Calculated properties

Calculations on PtGaSe [Pca21] with DFT-r2SCAN yield a net magnetic moment μ of 0.00 Bohr magnetons per atom.
With DFT-r2SCAN, we obtain for ScZr3Sb2 [P4/nmm] a net magnetic moment μ of 0.00 Bohr magnetons per atom.
With DFT-r2SCAN, we obtain for Ra5ScO6 [C2/m] a net magnetic moment μ of 0.00 Bohr magnetons per atom.
Calculations on Rb16Fe15PdF48 [Fmmm] with r2SCAN+U yield a net magnetic moment μ of 0.03 Bohr magnetons per atom.
With r2SCAN+rVV10, we obtain for KScSe4 [P4/nbm] a net magnetic moment μ of 0.00 Bohr magnetons per atom.
With DFT-r2SCAN, we obtain for Sc4V23FeGe24 [C2] (remark: the magnetic order is undecided) a net magnetic moment μ of 0.05 Bohr magnetons per atom.
With DFT-r2SCAN, we obtain for Ti4SiN2 [P6_3/mmc] (remark: the magnetic order is undecided) a net magnetic moment μ of 0.12 Bohr magnetons per atom.
Calculations on Ba7Ca2Mn3V2O20 [R-3m] with r2SCAN+U yield a net magnetic moment μ of 0.00 Bohr magnetons per atom.